Crystal; Method; Remark; Result
H2O/h-BN (single molecule, free-standing monolayer, vacancy of one N and its three neighbours, 6 rim atoms replaced by O); r2SCAN+rVV10; r2SCAN+rVV10 missed its lab check on the few such cases measured; "energy at the top of the permeation barrier, measured from the gas-phase level 0.33 eV; adsorption energy E_ads in the physisorbed state (negative when bound) -0.460 eV; permeation barrier from the physisorbed state 0.79 eV"
free-standing porous graphene (one hexagon of six atoms removed, all 6 edge atoms singly H-terminated) with one H2 molecule on it; HSE06-D3(BJ) on r2SCAN+rVV10 geometries; "r2SCAN+rVV10 missed its lab check on the few such cases measured; partly strain, at r2SCAN+rVV10's lattice constant"; "energy at the top of the permeation barrier, measured from the gas-phase level 0.55 eV; permeation barrier from the physisorbed state 0.63 eV"